DFT results

Task: estimate the MACE-MPA-0 (machine-learned potential) result for the point defect Bi_Sc× (next to 1 As, 2 Bi and 3 Sb) in monoclinic Sc₄AsSb₂Bi [P2/m] (relative to the pure elements, supercell of 32 atoms).
Answer: E_form 3.11 eV

Q: What does DFT-LDA give for the point defect V_Sb× (site 1 of 2) in a sheet of Sb₃Se₄ (in the antimony-rich limit, using a cell of 28 atoms) (remark: doubtful: it includes the strain energy of another functional's geometry)?
A: The E_form is -0.12 eV.

Q: What does optB88-vdW give for the point defect V_W× (8-fold site) in monoclinic MoW₂Ta₃ [Pm] (relative to the pure elements, supercell of 36 atoms) (remark: doubtful: it includes the strain energy of another functional's geometry)?
A: The E_form is 3.90 eV.

Task: estimate the rev-vdW-DF2 result for the point defect V_Hf× (site 1 of 3) in trigonal Zr₃Hf₃CN₅ [P3m1] (relative to the pure elements, supercell of 36 atoms) (remark: doubtful: it includes the strain energy of another functional's geometry).
Answer: E_form 3.57 eV

Q: What does DFT (PBEsol) give for the point defect V_Si× (site 3 of 6) in monoclinic SnSi₆ [C2/m] (in the tin-rich limit, using a cell of 42 atoms)?
A: The E_form is 1.85 eV.

Task: estimate the HSE06 hybrid DFT result for a neutral Rh-on-V antisite in V2RhC [P63/mmc] (32-atom cell, from the pure elements) (remark: doubtful: it includes the strain energy of another functional's geometry).
Answer: E_form 1.50 eV

Q: What does r2SCAN meta-GGA give for the point defect V_N× (next to 6 Hf) in cubic Hf₃MgN₄ [Pm3̄m] (relative to the pure elements, supercell of 32 atoms) (remark: doubtful)?
A: The E_form is 3.95 eV.

Q: What does r2SCAN meta-GGA give for the point defect Ca_Zn× in rhombohedral ZnNiCaSr [R3m] (relative to the pure elements, supercell of 28 atoms)?
A: The E_form is 1.72 eV.

Task: estimate the r2SCAN+D4 result for the point defect V_O× in hexagonal LaKO₂ [P6₃/mmc] (relative to the pure elements, supercell of 32 atoms).
Answer: E_form 6.96 eV

Q: What does r2SCAN meta-GGA give for the point defect V_Pt× in orthorhombic Pd₃PtFe₄ [Cmmm] (relative to the pure elements, supercell of 32 atoms) (remark: doubtful: it includes the strain energy of another functional's geometry)?
A: The E_form is 2.45 eV.

Q: What does MACE-MPA-0 (machine-learned potential) give for the point defect V_Se× (site 5 of 5) in trigonal Sn₄TaSe₁₀ [P3̄m1] (relative to the pure elements, supercell of 45 atoms) (remark: doubtful: it includes the strain energy of another functional's geometry)?
A: The E_form is 0.72 eV.

Task: estimate the r2SCAN+D3(BJ) result for the point defect V_Li× in trigonal PdLi₂Br₆ [P3̄1m] (relative to the pure elements, supercell of 27 atoms).
Answer: E_form 4.49 eV

Q: What does vdW-DF3-opt2 give for the point defect V_Ag× in tetragonal AgRh₂Sc₃ [P4/mmm] (relative to the pure elements, supercell of 24 atoms) (remark: doubtful: it includes the strain energy of another functional's geometry)?
A: The E_form is 1.35 eV.

Q: What does r2SCAN+D3(BJ)-ATM+SOC give for the point defect V_Se× in tetragonal Zn₂MgSSe₂ [I4̄m2] (relative to the pure elements, supercell of 54 atoms) (remark: doubtful: it includes the strain energy of another functional's geometry)?
A: The E_form is 4.44 eV.

Q: What does HSE06 hybrid DFT give for a neutral C-on-N antisite in HgFeC4N4S4 [I-4] (28-atom cell, from the pure elements) (remark: doubtful: it includes the strain energy of another functional's geometry)?
A: The E_form is 2.91 eV.

Q: What does DFT (PBEsol) give for a neutral Ti vacancy (next to 8 Ti and 4 Zn) in Ti4Zn [I4/mmm] (25-atom cell, Ti-rich)?
A: The E_form is 2.04 eV.

Task: estimate the DFT (PBEsol) result for the point defect Hᵢ× in rhombohedral cadmium(II) sulfide [R3m] (in the sulfur-rich limit, using a cell of 24 atoms).
Answer: E_form 1.83 eV

Task: estimate the HSE06 hybrid DFT result for a neutral Ti vacancy in ZrTiPd [P4/mmm] (54-atom cell, from the pure elements) (remark: doubtful: it includes the strain energy of another functional's geometry).
Answer: E_form 2.88 eV

Task: estimate the PET-MAD-S 1.6 (machine-learned potential) result for the point defect V_Sb× (site 2 of 6) in triclinic Ga₇InAs₂Sb₆ [P1] (relative to the pure elements, supercell of 32 atoms).
Answer: E_form 3.51 eV

Task: estimate the MACE-MPA-0 (machine-learned potential) result for the point defect Al_Co× (6-fold site) in hexagonal Al₅Co₂ [P6₃/mmc] (in the cobalt-rich limit, using a cell of 28 atoms).
Answer: E_form 3.96 eV

Task: estimate the HSE06 hybrid DFT result for the point defect V_Hf× in tetragonal GaHfS [P4/nmm] (relative to the pure elements, supercell of 24 atoms) (remark: doubtful: it includes the strain energy of another functional's geometry).
Answer: E_form 4.07 eV

Q: What does DFT-LDA give for the point defect V_Al× (site 1 of 3) in tetragonal SnAl₄Au₃Y₂ [P4̄m2] (relative to the pure elements, supercell of 40 atoms) (remark: doubtful: it includes the strain energy of another functional's geometry)?
A: The E_form is 2.69 eV.

Task: estimate the HSE06 hybrid DFT result for the point defect Ge_Au× (next to 10 Au and 2 Ge) in tetragonal Au₈Ge [I4/mmm] (in the germanium-rich limit, using a cell of 27 atoms) (remark: doubtful: it includes the strain energy of another functional's geometry).
Answer: E_form 0.52 eV

Task: estimate the DFT (PBEsol) result for the point defect V_Fe× in tetragonal NiPtFe₂ [I4/mmm] (relative to the pure elements, supercell of 32 atoms).
Answer: E_form 1.88 eV